Simulation summary

## amorphous InGaZnO4 with a surface OH density of 6.9 nm⁻², band of the bend of OH bonded to Al and In (the lower in wavenumber of 2 such; one mode per cell) at the reacting site after the step O-AlCl2* + H2O → O-AlCl(OH)* + HCl (earlier: AlCl3 monomer binds at O-H and loses Cl as HCl), cell covering 1.2 square nanometres
PBEsol results
remark: not checked against measurements; one small patch, and a learned potential made the glass; the product may have lower forms; rough, from few k-points
total in-plane IR intensity per cell (both components added): 140 km/mol

## β-Si3N4(0001) with 6.0 NH2 and 6.0 NH per nm², band of the rock of NH2 bonded to Si (3 modes per cell) at the reacting site after the step N-H* + Hf(MeCp)2Me(OMe) → N-Hf(MeCp)2(OMe)* + CH4, 1.5 nm² cell
r2SCAN+rVV10 results
remark: not checked against measurements; the product may have lower forms
per-cell infrared absorption intensity for light polarized normal to the surface: 2.9 km/mol

## adsorbate-free Al(111), band of the twist of CH2 bonded to C and Ru (mixed with the rock of CH2 bonded to C and Ru; the higher in wavenumber of 2 such; one mode per cell) at the reacting site after the step Ru(dmbd)(CO)3 → Ru(dmbd)(CO)2* + CO* (dmbd = 2,3-dimethylbutadiene), cell covering 1.1 square nanometres
r2SCAN+rVV10 results
remark: not checked against measurements; the product may have lower forms
per-cell infrared absorption intensity for light polarized normal to the surface: 0.0 km/mol

## α-cristobalite SiO2(101) with a single-silanol density of 4.9 nm⁻², band of the Si-O stretch of OH bonded to Hf and Si (one mode per cell) at the reacting site before the step O-HfCl3* + MeNH2 → O-HfCl2(NHMe)* + HCl (earlier: HfCl4 binds at O-H and loses Cl as HCl), cell covering 1.6 square nanometres
rev-vdW-DF2 results
remark: not checked against measurements; less sure, as it couples to atoms that were held
per-cell infrared absorption intensity for light polarized normal to the surface: 31 km/mol

## adsorbate-free Mo(110), band of the bend of SiH bonded to three Mo (the higher in wavenumber of 2 such; one mode per cell) at the reacting site after the step SiH3(NiPr2) → SiH3* + NiPr2*, cell covering 1.1 square nanometres
rev-vdW-DF2 results
remark: not checked against measurements; the product may have lower forms
per-cell infrared absorption intensity for light polarized normal to the surface: 0.0 km/mol

## hydroxylated monoclinic HfO2(-111), with 2.3 terminal OH and 2.3 bridging OH per nm², band of the antisymmetric C-H stretch of CH3 bonded to S (2 modes per cell) at the reacting site after the step OH* + MeSO3H → O3SMe* + H2O, 1.3 nm² cell
r2SCAN+rVV10 results
remark: not checked against measurements; the product may have lower forms
per-cell infrared absorption intensity for light polarized normal to the surface: 0.0 km/mol

## Si(111) with a full monolayer of OH groups in on-top sites, band of the symmetric Si-C stretch of CH3 bonded to Si (mixed with the symmetric Si-O stretch of O bonded to two Si; one mode per cell) at the reacting site after the step O-H* + SiMe3(NMe2) → O-SiMe3* + HNMe2, cell covering 1.2 square nanometres
r2SCAN+rVV10 results
remark: not checked against measurements; an idealized termination; the product may have lower forms
per-cell infrared absorption intensity for light polarized normal to the surface: 1.3 km/mol

## adsorbate-free Ru(0001), band of the bend of CH bonded to two C and Ru (mixed with the bend of CH bonded to two C; the 2nd highest in wavenumber of 6 such; one mode per cell) at the reacting site before the step C5H5* + H* → CpH (earlier: CpH dissociates at a bond to H), cell covering 1.0 square nanometres
r2SCAN+rVV10 results
remark: not checked against measurements
per-cell infrared absorption intensity for light polarized normal to the surface: 0.0 km/mol

## adsorbate-free Ir(111), band of the antisymmetric Ir-N stretch of NH2 bonded to two Ir (2 modes per cell) at the reacting site after the step N2H4 → NH2* + NH2* (N2H4 dissociates at its N-N bond), cell covering 1.0 square nanometres
r2SCAN+rVV10 results
remark: not checked against measurements; the product may have lower forms
per-cell infrared absorption intensity for light polarized normal to the surface: 0.0 km/mol

## adsorbate-free Rh(111), band of the C-C stretch of CH bonded to two C and Rh (mixed with the bend of CH bonded to two C and Rh; skeletal bend at CH bonded to two C and Rh; the 3rd highest in wavenumber of 3 such; one mode per cell) at the reacting site after the step RuCp2 → Ru(C5H5)* + C5H5*, cell covering 1.0 square nanometres
rev-vdW-DF2 results
remark: not checked against measurements; the product may have lower forms
per-cell infrared absorption intensity for light polarized normal to the surface: 0.1 km/mol

## GaAs(110) slab with a single H adsorbed on every top-layer As and a single OH on every top-layer Ga, band of the O-H stretch of OH bonded to Ga (4 modes per cell) at the reacting site before the step O-H* + SiMe3(NMe2) → O-SiMe3* + HNMe2, cell covering 1.4 square nanometres
rev-vdW-DF2 results
remark: not checked against measurements
per-cell infrared absorption intensity for light polarized normal to the surface: 35 km/mol

## hydroxylated hexagonal La2O3(0001) surface with 10.0 OH/nm², band of the bend of OH bonded to two La (mixed with the bend of OH bonded to three La; the 3rd highest in wavenumber of 3 such; one mode per cell) at the reacting site before the step O-H* + HfCl4 → O-HfCl3* + HCl, cell covering 1.2 square nanometres
PBEsol results
remark: not checked against measurements; one of several forms of this termination
per-cell infrared absorption intensity for light polarized normal to the surface: 19 km/mol

## α-Al2O3(0001) (hydroxylated, bridging OH: 15.3 nm⁻²), band of the O-H stretch of weakly hydrogen-bonded OH bonded to two Al (the higher in wavenumber of 2 such; one mode per cell) at the reacting site before the step O-SiMe3* + Al2Me6 → O-Al2Me5* + SiMe4 (earlier: SiMe3(NMe2) binds at O-H and loses NMe2 as HNMe2), cell covering 1.4 square nanometres
PBEsol results
remark: not checked against measurements
per-cell infrared absorption intensity for light polarized normal to the surface: 59 km/mol

## zinc-blende ZnS(110), with one H2S for each top Zn, a third of them split into SH and H, band of the Zn-S stretch of SH bonded to Zn (one mode per cell) at the reacting site before the step S-H* + MoO2Cl2 → S-MoO2Cl* + HCl, 1.2 nm² cell
r2SCAN+rVV10 results
remark: not checked against measurements; less sure, as it couples to atoms that were held
per-cell infrared absorption intensity for light polarized normal to the surface: 5.6 km/mol

## bare monoclinic ZrO2(-111), band of the Hf-Cl stretch of Cl bonded to Hf (one mode per cell) at the reacting site after the step HfCl3* → HfCl2* + Cl* (earlier: HfCl4 dissociates at its bond to Cl), 1.3 nm² cell
PBEsol results
remark: not checked against measurements; the product may have lower forms; less sure, as it couples to atoms that were held; rough, from few k-points
total in-plane IR intensity per cell (both components added): 110 km/mol

## otherwise H-terminated Si0.25Ge0.75(001)-(2×1), band of the antisymmetric Ge-H stretch of GeH3 bonded to Si (4 modes per cell) at the reacting site after the step Ge2H6(g) → GeH3* + GeH3* (at the two atoms of one dimer (bare Si and bare Si)), cell covering 2.5 square nanometres
r2SCAN+rVV10 results
remark: not checked against measurements; the product may have lower forms
per-cell infrared absorption intensity for light polarized normal to the surface: 23 km/mol